With r2SCAN, we obtain for RbTiNbO$_{5}$ in Pnma, no. 62 a bulk modulus K of 76 GPa.